DFT results

AlBN2 (Pmc21), Ge substituting for B, 1 in 8 by GGA-PBEsol → total spin magnetic moment of the cell 1 μB, max. atomic spin moment ms 0.105 μB
SiGe5N8 (Pm), V_Ge[0] (site 2 of 5), 28-atom cell by r²SCAN → total spin magnetic moment of the cell 4 μB, max. atomic spin moment ms 0.786 μB
BiSb3SeTe5 (Cm), V_Sb[0] (site 3 of 3), 30-atom cell by r2SCAN+D3(BJ) (remark: doubtful: the moment doesn't fit the electron count, so bands are partly filled on this k-mesh) → total spin magnetic moment of the cell 0.778 μB, max. atomic spin moment ms 0.082 μB
Sc3Al2N5 (R-3m), V_Al[0], 40-atom cell by GGA-PBEsol (remark: doubtful: the moment doesn't fit the electron count, so bands are partly filled on this k-mesh) → total spin magnetic moment of the cell 1.336 μB, max. atomic spin moment ms 0.150 μB